According to PBE, L12 TiPd3 (space group Pm-3m) (remark: doubtful) has a N(E) within ~0.2 eV of EF of 0.327 states/eV per atom.
At the PBE level, Mo substituting for Zr in C15 ZrZn2 (space group Fd-3m) (1 in 8) shows a substitutional energy of 0.69 eV.
According to PBEsol, a neutral Na-on-As antisite in Na3As (space group P63/mmc) (24-atom cell) has an average outward displacement of the defect's nearest neighbors of 0.152 Å and a displacement d_max of the most displaced host atom of 0.190 Å.
According to PBE+D3, a neutral O vacancy (next to 1 Ga and 3 In) in In2GaAlO6 (space group P-6m2) (30-atom cell) has a calculated maximum gap around the Fermi energy of 0.673 eV and a calculated E_LUMO − E_HOMO of 0.474 eV.
According to WC, In4Ga2P3As3 (space group Cm) (remark: doubtful: it includes the strain energy of another functional's geometry) has an E_form of -0.24 eV atom⁻¹.
According to PBEsol, a (11-20)-oriented InAlSb2 surface (space group No. 160) (film 9.0 angstroms in thickness) has a calculated energy band gap of 0.73 eV.
According to PBE, a (001)-oriented distrontium copper trioxide surface (space group No. 71) (film 12.5 angstroms in thickness) has an E_vac − EF of 2.00 eV.
According to PBE+D3(BJ), Mg2SiGeO6 (space group No. 8) has a harmonic average of the effective mass of holes over crystal directions of 2.797 mₑ.
According to PBE, GaAlSb2 (space group No. 8) (at a (11-20) biaxial strain of -1.5%) has a lattice parameter a of 7.487 Å, a lattice constant b of 4.433 Å and a cell parameter along the c axis of 7.114 Å.
According to PBEsol, Si8Ge7C (space group F-43m) has a volume of 19.6 Å^3/atom.
According to PBE, a (001)-oriented palladium diarsenide surface (space group No. 205) (film 6.1 angstroms in thickness) has an E_vac − E_VBM of 4.84 eV.
At the rVV10 level, an atomically thin sheet of In2SeS (space group No. 160) (thickness of 2 layers) (remark: doubtful) shows an electron affinity of 5.07 eV.